{"formula": "HfNAt", "sg": "Pmmn", "case": "sheet, 1 layer", "xc": "rVV10", "formation energy [eV/atom]": -1.4}
{"formula": "orthorhombic Cu2GeSeTe2", "sg": "Imm2", "xc": "rVV10", "remark": "doubtful: it includes the strain energy of another functional's geometry", "formation energy [eV/atom]": -0.1}
{"formula": "tetragonal Y5Cu4Ga", "sg": "P4/mmm", "xc": "PBEsol", "formation energy [eV/atom]": -0.3}
{"formula": "tetragonal TiPd4", "sg": "I4/m", "xc": "r2SCAN", "formation energy [eV/atom]": -0.5}
{"formula": "orthorhombic Sc2NiIn2Sn4", "sg": "Cmmm", "xc": "HSE06", "remark": "doubtful: it includes the strain energy of another functional's geometry", "formation energy [eV/atom]": -0.4}
{"formula": "rhombohedral Hf2PSe", "sg": "R3m", "xc": "PET-MAD-S 1.6 (machine-learned potential)", "formation energy [eV/atom]": -1.3}
{"formula": "cubic Hf4Zr4Ir4CoNi3", "sg": "P-43m", "xc": "r2SCAN+rVV10", "remark": "doubtful: it includes the strain energy of another functional's geometry", "formation energy [eV/atom]": -0.7}
{"formula": "monoclinic PdGa3Sn", "sg": "P21/m", "xc": "r2SCAN", "formation energy [eV/atom]": -0.2}
{"formula": "trigonal Na4SeS3", "sg": "P3m1", "xc": "HSE06", "formation energy [eV/atom]": -0.9}
{"formula": "BaGaSbF", "sg": "P4/nmm", "xc": "HSE06", "remark": "doubtful: it includes the strain energy of another functional's geometry", "formation energy [eV/atom]": -1.8}
{"formula": "hexagonal Ni10Sn3", "sg": "P63/m", "xc": "optB88-vdW", "remark": "doubtful: it includes the strain energy of another functional's geometry", "formation energy [eV/atom]": -0.1}
{"formula": "tetragonal CaAlSi", "sg": "I41md", "xc": "MACE-MPA-0 (machine-learned potential)", "formation energy [eV/atom]": -0.4}
{"formula": "Cs5F4Cl", "sg": "C2/m", "xc": "r2SCAN", "formation energy [eV/atom]": -2.7}
{"formula": "rhombohedral Hf2WAl3", "sg": "R-3m", "xc": "HSE06", "formation energy [eV/atom]": -0.4}
{"formula": "rhombohedral Rh4Bi3PS4", "sg": "R3", "xc": "HSE06", "formation energy [eV/atom]": -0.6}
{"formula": "ScBiS2", "sg": "C2/c", "xc": "LDA", "remark": "doubtful: it includes the strain energy of another functional's geometry", "formation energy [eV/atom]": -1.4}